With r2SCAN+rVV10, we obtain for an MFM capacitor at 0 V (ferroelectric: Pca21 Hf$_{0.5}$Zr$_{0.5}$O$_{2}$ (111), both electrodes: Pt (111)) (6 cation planes thick, ordered alloy, fcc Pt strained to fit the film, abrupt single-domain model, polarization counted from cubic fluorite, with La in place of all the outermost cations and 1/2 O removed for each outermost cation at its top interface, polarized toward the top interface) (remark: not checked against measurements) an average out-of-plane polar off-centering of cations relative to anions in the bulk of 0.17 angstrom.